## Cu24As7PoS31Br (Cm)
r²SCANh results
formation energy: -0.30 eV/atom

## Ni5Pt3 (P3m1)
PBEsol results
largest atomic moment: 0.78 μB
magnetisation: 0.50 T
size of the spin polarisation at Fermi level: 70 %
lead of parallel spins over the best other order: 5 meV per magnetic atom

## TaW2Mo2 (P4/nmm)
r2SCAN results
computed band gap: 0.00 eV

## AgMg2InS4 (Pmn21)
HSE06 results
computed least direct gap: 2.87 eV
computed band gap with spin-orbit coupling: 2.87 eV

## La10Bi8O27 (P1)
HSE06 results
computed least direct gap: 2.22 eV
computed band gap with spin-orbit coupling: 2.10 eV

## HfRh2Pt6 (P-31m)
r2SCAN results
density: 18.64 g/cm³
energy above competing phases: 99 meV/atom
cohesive energy: 6.15 eV/atom
states at Fermi level: 1.03 per eV per atom

## ordered CuIn0.5Al0.5Te2 (I-42m)
HSE06+D3 results
magnetic moment: 0.00 μB/atom

## Mn2GeO6 (Pmma)
HSE06 results
computed least direct gap: 1.86 eV

## Ba13LaAcSn13O42 (P1)
B3LYP results
magnetic moment: 0.00 μB/atom

## CaAs2O6 (P-31m), ion: Cu, by: interstitial, directions: 1
r²SCAN (on a learned potential's structures, which DFT didn't relax again where its forces were small, with any size correction from that potential's own relaxations) results
migration barrier for interstitial Cu along the easiest path: 0.14 eV

## Na2Cr2O7 (001) (P-1), spin polarisation off
r2SCAN results
surface energy: 0.17 J/m2

## calcite (CaCO3)
r2SCAN results
shear modulus: 34 GPa
Young's modulus: 89 GPa
observed: shear modulus 30.6 GPa (calcite, isotropic polycrystalline average), Young's modulus 84 GPa (calcite, polycrystal, quasi-isotropic average)

## BaBe2O3 (Fddd), no spin
r2SCAN results
density: 4.21 g/cm³
cohesive energy: 5.90 eV/atom

## ordered Mg0.5Cd0.5Te (R3m)
HSE06+D3 results
magnetic moment: 0.00 μB/atom

## Mg3W2O10 (C2/c)
r²SCAN+U results
shear modulus: 56 GPa
Young's modulus: 147 GPa

## Cs2TiAs2 (Ibam)
r²SCAN+rVV10 results
magnetic moment: 0.00 μB/atom